Computed values

We ran r2SCAN on TiGa2Ge [I-4m2] and found that its mass density is 6.93 g/cc, its cohesive energy E_c is 3.85 eV/atom and its density of states at the Fermi energy is 0.218 per eV per atom.

When Cu3Te2 [P4mm] is calculated with r2SCAN, the mass density is 7.55 g/cc, the formation energy with respect to competing phases is 36 meV/atom, the cohesive energy E_c is 3.29 eV/atom and the density of states at the Fermi energy is 0.36 per eV per atom.

We ran r2SCAN+D4 on AgHF2 [P4/mmm] and found that its mass density is 5.24 g/cc and its formation energy with respect to competing phases is 0 meV/atom.

When NaY(PO4)F [C2/m] is calculated with r2SCAN, the mass density is 3.90 g/cc, the formation energy with respect to competing phases is 2 meV/atom and the cohesive energy E_c is 5.81 eV/atom.

When Y3GeC [Pm-3m] is calculated with r2SCAN+rVV10, the mass density is 5.29 g/cc, the formation energy with respect to competing phases is 47 meV/atom, the cohesive energy E_c is 5.64 eV/atom and the density of states at the Fermi energy is 0.43 per eV per atom.

When SrV2O6 [C2/m] is calculated with r2SCAN+rVV10, the mass density is 3.62 g/cc, the formation energy with respect to competing phases is 41 meV/atom and the cohesive energy E_c is 6.04 eV/atom.

When CaMgGe [P4/nmm] is calculated with r2SCAN+rVV10, the mass density is 3.24 g/cc, the formation energy with respect to competing phases is 26 meV/atom and the cohesive energy E_c is 3.34 eV/atom.

When TlPt3O4 [Fm-3m] is calculated with r2SCAN, the mass density is 12.48 g/cc, the formation energy with respect to competing phases is -32 meV/atom and the cohesive energy E_c is 4.49 eV/atom.

We ran r2SCAN on Ni2CuCdN [P4/mmm] and found that its mass density is 8.91 g/cc, its formation energy with respect to competing phases is 61 meV/atom, its cohesive energy E_c is 3.82 eV/atom and its density of states at the Fermi energy is 0.28 per eV per atom.

When La5RhCuAl [Amm2] is calculated with PBE, the mass density is 6.58 g/cc, the formation energy with respect to competing phases is 83 meV/atom, the cohesive energy E_c is 4.52 eV/atom and the density of states at the Fermi energy is 1.13 per eV per atom.

When Cs2InCl4 [C2/m] is calculated with r2SCAN+rVV10, the mass density is 3.45 g/cc, the formation energy with respect to competing phases is 54 meV/atom and the cohesive energy E_c is 3.27 eV/atom.

We ran r2SCAN on LiCdIn [P-6m2] and found that its mass density is 5.92 g/cc, its formation energy with respect to competing phases is 42 meV/atom, its cohesive energy E_c is 1.90 eV/atom and its density of states at the Fermi energy is 0.23 per eV per atom.

When KZnBe3F9 [P-6c2] is calculated with r2SCAN, the mass density is 2.79 g/cc, the formation energy with respect to competing phases is -13 meV/atom and the cohesive energy E_c is 4.82 eV/atom.

We ran r2SCAN on V2Mn3Si2 [Immm] and found that its mass density is 5.62 g/cc, its formation energy with respect to competing phases is 233 meV/atom, its cohesive energy E_c is 4.26 eV/atom and its density of states at the Fermi energy is 0.51 per eV per atom.

When GeBiAt [R-3m] is calculated with rev-vdW-DF2, the mass density is 7.46 g/cc, the formation energy with respect to competing phases is 142 meV/atom and the density of states at the Fermi energy is 0.16 per eV per atom.

When MgIn2Se4 [P2_1/m] is calculated with r2SCAN, the mass density is 4.80 g/cc, the formation energy with respect to competing phases is 26 meV/atom and the cohesive energy E_c is 3.28 eV/atom.

When YTiNbO6 [P2_1/c] is calculated with r2SCAN, the mass density is 5.13 g/cc, the formation energy with respect to competing phases is 8 meV/atom and the cohesive energy E_c is 7.00 eV/atom.

When BaGaSbO [R3m] is calculated with r2SCAN, the mass density is 5.46 g/cc, the formation energy with respect to competing phases is -66 meV/atom and the cohesive energy E_c is 4.23 eV/atom.

When K2SnH2S3 [P1] is calculated with r2SCAN, the mass density is 2.51 g/cc, the formation energy with respect to competing phases is 57 meV/atom and the cohesive energy E_c is 3.08 eV/atom.

We ran PBEsol on ScRhPd2H2 [I-4m2] and found that its mass density is 9.21 g/cc and its density of states at the Fermi energy is 0.20 per eV per atom.

When AlOI [Pmmn] is calculated with r2SCAN+D4, the mass density is 4.88 g/cc and the formation energy with respect to competing phases is 212 meV/atom.

When CaAgSb [Pnma] is calculated with r2SCAN, the mass density is 5.98 g/cc, the formation energy with respect to competing phases is 7 meV/atom and the cohesive energy E_c is 3.30 eV/atom.

When KBr2Cl [P4/nmm] is calculated with r2SCAN+rVV10, the mass density is 2.79 g/cc and the cohesive energy E_c is 2.42 eV/atom.

We ran r2SCAN on HfZrO4 [P21/c] and found that its mass density is 7.27 g/cc, its formation energy with respect to competing phases is 52 meV/atom and its cohesive energy E_c is 7.62 eV/atom.